{"compound": "the first transition state in the aqueous cleavage of the Zn-O bond of Zn(OH)(H2O)2-OGa(OH)2(H2O) (a cluster model of an oxide of In, Ga, Zn or Sn, such as IGZO or ITO) by HCl", "system": "3 further explicit waters, etchant at 1 mol/L, its parts already together, a path on which the metal first binds the new group; at this point: Zn-Cl forms", "method": "ωB97M-V/SMD//B3LYP-D4", "Zn–O(leaving group) Wiberg bond index": 0.17, "IAO atomic charge at the Zn centre [e]": 1.56, "partial charge on the leaving oxygen from intrinsic atomic orbital analysis [e]": -0.96, "WBI(Zn–Cl, forming)": 0.05}
{"compound": "first transition state in the aqueous cleavage of the Zn-O bond of Zn(OH)(H2O)2-OZn(OH)(H2O)2 (a cluster model of an oxide of In, Ga, Zn or Sn, such as IGZO or ITO) by NH2OH (by its O)", "system": "3 further explicit waters, etchant at 1 mol/L, a path on which the metal first binds the new group; at this point: Zn-O forms", "method": "ωB97M-V/SMD//B3LYP-D4", "Zn–O(leaving group) Wiberg bond index": 0.17, "IAO atomic charge at the Zn centre [e]": 1.54, "partial charge on the leaving oxygen from intrinsic atomic orbital analysis [e]": -1.12}
{"compound": "third transition state in the aqueous cleavage of the Zn-O bond of Zn(OH)(H2O)2-OGa(OH)2(H2O) (a cluster model of an oxide of In, Ga, Zn or Sn, such as IGZO or ITO) by HF2⁻", "system": "3 further explicit waters, etchant at 1 mol/L, a path on which the metal first binds the new group; at this point: Zn-O breaks", "method": "ωB97M-V/SMD//B3LYP-D4", "Zn–O(leaving group) Wiberg bond index": 0.04, "IAO atomic charge at the Zn centre [e]": 1.58, "partial charge on the leaving oxygen from intrinsic atomic orbital analysis [e]": -0.91}
{"compound": "first intermediate in the aqueous cleavage of the Zn-O bond of Zn(OH)(H2O)2-OZn(OH)(H2O)2 (a cluster model of an oxide of In, Ga, Zn or Sn, such as IGZO or ITO) by two HF", "system": "3 further explicit waters, etchant at 1 mol/L, its parts already together, a path on which the metal first binds the new group; at this point: with the bond whole and a new group other than water on the metal", "method": "ωB97M-V/SMD//B3LYP-D4", "Zn–O(leaving group) Wiberg bond index": 0.16, "IAO atomic charge at the Zn centre [e]": 1.56, "partial charge on the leaving oxygen from intrinsic atomic orbital analysis [e]": -1.10, "bond order (Wiberg) of the new Zn–F linkage": 0.17}
{"compound": "intermediate in the aqueous cleavage of the Zn-O bond of Zn(OH)(H2O)2-OZn(OH)(H2O)2 (a cluster model of an oxide of In, Ga, Zn or Sn, such as IGZO or ITO) by HF2⁻", "system": "3 further explicit waters, etchant at 1 mol/L, a path on which the metal first binds the new group; at this point: with the bond whole and a new group other than water on the metal", "method": "ωB97M-V/SMD//B3LYP-D4", "Zn–O(leaving group) Wiberg bond index": 0.17, "IAO atomic charge at the Zn centre [e]": 1.55, "partial charge on the leaving oxygen from intrinsic atomic orbital analysis [e]": -1.18, "bond order (Wiberg) of the new Zn–F linkage": 0.15}
{"compound": "second transition state in the aqueous cleavage of the Zn-O bond of Zn(OH)(H2O)2-OZn(OH)(H2O)2 (a cluster model of an oxide of In, Ga, Zn or Sn, such as IGZO or ITO) by HCl", "system": "3 further explicit waters, etchant at 1 mol/L, its parts already together, a path on which the metal first binds the new group; at this point: Zn-O forms and Zn-O breaks", "method": "ωB97M-V/SMD//B3LYP-D4", "Zn–O(leaving group) Wiberg bond index": 0.05, "IAO atomic charge at the Zn centre [e]": 1.51, "partial charge on the leaving oxygen from intrinsic atomic orbital analysis [e]": -1.10, "WBI(Zn–O, forming)": 0.12}
{"compound": "first transition state in the aqueous cleavage of the Zn-O bond of Zn(OH)(H2O)2-OSn(OH)3 (a cluster model of an oxide of In, Ga, Zn or Sn, such as IGZO or ITO) by HF", "system": "3 further explicit waters, etchant at 1 mol/L, a path on which the metal first binds the new group; at this point: Zn-F forms", "method": "ωB97M-V/SMD//B3LYP-D4", "Zn–O(leaving group) Wiberg bond index": 0.18, "IAO atomic charge at the Zn centre [e]": 1.57, "partial charge on the leaving oxygen from intrinsic atomic orbital analysis [e]": -1.00, "WBI(Zn–F, forming)": 0.04}
{"compound": "second intermediate in the aqueous cleavage of the Zn-O bond of Zn(OH)(H2O)2-OSn(OH)3 (a cluster model of an oxide of In, Ga, Zn or Sn, such as IGZO or ITO) by oxalic acid", "system": "3 further explicit waters, etchant at 1 mol/L, a path on which the metal first binds the new group; at this point: with the bond whole and a new group other than water on the metal", "method": "ωB97M-V/SMD//B3LYP-D4", "Zn–O(leaving group) Wiberg bond index": 0.13, "IAO atomic charge at the Zn centre [e]": 1.57, "partial charge on the leaving oxygen from intrinsic atomic orbital analysis [e]": -0.95}
{"compound": "the intermediate in the aqueous cleavage of the Zn-O bond of Zn(OH)(H2O)2-OZn(OH)(H2O)2 (a cluster model of an oxide of In, Ga, Zn or Sn, such as IGZO or ITO) by H2O2 (keeping its O-O bond)", "system": "3 further explicit waters, etchant at 1 mol/L, a path on which the metal first binds the new group; at this point: with the bond whole and a new group other than water on the metal", "method": "ωB97M-V/SMD//B3LYP-D4", "Zn–O(leaving group) Wiberg bond index": 0.15, "IAO atomic charge at the Zn centre [e]": 1.53, "partial charge on the leaving oxygen from intrinsic atomic orbital analysis [e]": -1.11}
{"compound": "the second transition state in the aqueous cleavage of the Zn-O bond of Zn(OH)(H2O)2-OZn(OH)(H2O)2 (a cluster model of an oxide of In, Ga, Zn or Sn, such as IGZO or ITO) by H2O2 (keeping its O-O bond)", "system": "3 further explicit waters, etchant at 1 mol/L, a path on which the metal first binds the new group; at this point: Zn-O breaks", "method": "ωB97M-V/SMD//B3LYP-D4", "Zn–O(leaving group) Wiberg bond index": 0.04, "IAO atomic charge at the Zn centre [e]": 1.54, "partial charge on the leaving oxygen from intrinsic atomic orbital analysis [e]": -1.05}
{"compound": "the first intermediate in the aqueous cleavage of the Zn-O bond of Zn(OH)(H2O)2-OIn(OH)2(H2O) (a cluster model of an oxide of In, Ga, Zn or Sn, such as IGZO or ITO) by HF2⁻", "system": "3 further explicit waters, etchant at 1 mol/L, a path on which the metal first binds the new group; at this point: with the bond whole and a new group other than water on the metal", "method": "ωB97M-V/SMD//B3LYP-D4", "Zn–O(leaving group) Wiberg bond index": 0.15, "IAO atomic charge at the Zn centre [e]": 1.57, "partial charge on the leaving oxygen from intrinsic atomic orbital analysis [e]": -1.04, "bond order (Wiberg) of the new Zn–F linkage": 0.18}
{"compound": "the second intermediate in the aqueous cleavage of the Zn-O bond of Zn(OH)(H2O)2-OSn(OH)3 (a cluster model of an oxide of In, Ga, Zn or Sn, such as IGZO or ITO) by HF2⁻", "system": "3 further explicit waters, etchant at 1 mol/L, a path on which the metal first binds the new group; at this point: with the bond whole and a new group other than water on the metal", "method": "ωB97M-V/SMD//B3LYP-D4", "Zn–O(leaving group) Wiberg bond index": 0.16, "IAO atomic charge at the Zn centre [e]": 1.58, "partial charge on the leaving oxygen from intrinsic atomic orbital analysis [e]": -0.99}